Computed values

compound & case & method & remark & result \\
\hline
β-Si3N4(0001) with 6.0 NH2 and 6.0 NH per nm² & reaction Al-N-H* + TiCl4 → Al-N-TiCl3* + HCl (next cycle's ligand exchange; following N-H* + AlMe3 → N-AlMe2* + CH4 and then N-AlMe2* + NH3 → N-AlMe(NH2)* + CH4 and then N-AlMe(NH2)* + NH3 → N-Al(NH2)2* + CH4; the grafted Al is bonded to one N and two NH2 of the surface), 1.50 nm² cell & r2SCAN+rVV10 & this method missed its lab check on barriers & reaction barrier with respect to the adsorbed initial state 1.14 eV; energy of the activated complex with the isolated reactants taken as zero -0.98 eV; E(TS) − E(adsorbed products) 0.24 eV; overall barrier for reaction and desorption, taken as the largest uphill energy difference from any earlier to any later state 1.27 eV \\
gaseous InH3 & - & ωB97X-D3(BJ) & - & molecular dipole moment 0.00 D \\